Calculated properties

[HSE06 hybrid DFT] diamond cubic Si, interstitial vanadium atom, charge +1, spin 2, about D2d symmetry, nucleus: Si with 4 Si at 2.35 to 2.42 Å and 1 V at 2.75 Å, 2.75 Å from the atom with the most spin, mean of 2 alike (remark: the ground state is unsure): site spin magnetisation (Voronoi-cell integration) = 0.074 electrons, site-projected net spin of p character (PAW sphere) = 0.019 electrons, N_d↑ − N_d↓ in the atom's PAW sphere = 0.001 electrons